Calculated properties

Formula & Space group & Method & Remark & Result \\
\hline
nickel monophosphide & Cmc2$_{1}$ & r2SCAN & the crystal is unstable & exothermicity of reaction with solid S 0.48 eV per S atom \\
Co$_{4}$As$_{11}$Te & Cm & r2SCAN & the crystal is unstable & exothermicity of reaction with solid S 2.39 eV per S atom \\
Pd$_{6}$Sn$_{2}$Ge & P-62m & r2SCAN & - & exothermicity of reaction with solid S 0.43 eV per S atom; mass of S taken up in step 1 relative to initial sample mass 13.5 % \\
B20 CoGe & P213 & r2SCAN & the crystal is unstable & exothermicity of reaction with solid S 1.06 eV per S atom \\
hexagonal Pd$_{2}$Ge & P-62m & r2SCAN & - & exothermicity of reaction with solid S 0.42 eV per S atom; mass of S taken up in step 1 relative to initial sample mass 22.5 % \\
NiPdP & P-62m & r2SCAN & the crystal is unstable & exothermicity of reaction with solid S 1.10 eV per S atom \\
Rh$_{3}$Te$_{8}$ & R-3 & r2SCAN & - & exothermicity of reaction with solid S 0.14 eV per S atom \\
Ni2Si & Pnma & r2SCAN & - & exothermicity of reaction with solid S 0.68 eV per S atom; mass of S taken up in step 1 relative to initial sample mass 88.2 % \\
Fe$_{3}$Pt$_{8}$Al & P2/m & r2SCAN & - & exothermicity of reaction with solid S 0.83 eV per S atom; mass of S taken up in step 1 relative to initial sample mass 5.5 % \\
Co2FeSi & Fm-3m & r2SCAN & - & exothermicity of reaction with solid S 0.75 eV per S atom; mass of S taken up in step 1 relative to initial sample mass 79.4 % \\